First-principles data

[hybrid DFT (HSE06)] monoclinic Ba2(O2)F2 (C2/m, no. 12): volume = 18.1 Å³/atom
[hybrid DFT (HSE06)] La6MoO12 (R-3): volume = 15.9 Å³/atom
[HSE06+D3] CsAlO2 (Fd-3m): net moment = 0.00 μB/atom
[HSE06, as a correction to r2SCAN+U+rVV10] double perovskite Mn2CrSbO6(011) surface (remark: about 0.9 eV more on a face of like energy): ionisation energy by HSE06 = 5.76 eV, electron affinity by HSE06 at the most stable face = 2.20 eV
[DFT (r2SCAN)] orthorhombic Fe2Co5Al(201) surface (Pbam, no. 55): work function = 4.73 eV
[r2SCAN+rVV10] monoclinic In4Se3S2 (C2/m, no. 12): mean surface energy of the equilibrium shape = 0.34 J/m², share of the equilibrium shape on its main form of face = 25 %, flatness of the equilibrium shape = 1.13, elongation of the equilibrium shape = 1.215, sphericity of the equilibrium shape = 0.90, formation energy of a 5 nm particle = -0.536 eV per atom
[DFT-PBEsol] MgMoN2 (P63/mmc): shear modulus = 197 GPa, Young's modulus = 473 GPa
[evGW0] orthorhombic Ag2HfS3 (Cmce, no. 64): calculated band gap = 2.12 eV
[r2SCAN+rVV10] orthorhombic Cs2VSe3 (Cmcm, no. 63): volume = 33.6 Å³/atom
[DFT (r2SCAN)] trigonal BaSiTeO6 (P312, no. 149): density = 5.14 g/cm³, energy above competing phases = 18 meV/atom, cohesive energy = 5.18 eV/atom
[a learned potential, on slabs that it relaxed and DFT didn't] orthorhombic NiIrO4 (Cmmm, no. 65), face: (3 1 1): mean surface energy of the equilibrium shape, from slabs that a learned potential relaxed and DFT didn't = 1.33 J/m², share of the equilibrium shape on its main form of face, from slabs that a learned potential relaxed and DFT didn't = 40 %, flatness of the equilibrium shape, from slabs that a learned potential relaxed and DFT didn't = 1.5, elongation of the equilibrium shape, from slabs that a learned potential relaxed and DFT didn't = 1.1, sphericity of the equilibrium shape, from slabs that a learned potential relaxed and DFT didn't = 0.88, share of the equilibrium shape on {311}, from slabs that a learned potential relaxed and DFT didn't = 23 %
[DFT (r2SCAN)] monoclinic BaSeF (C2/m, no. 12): volume = 24.6 Å³/atom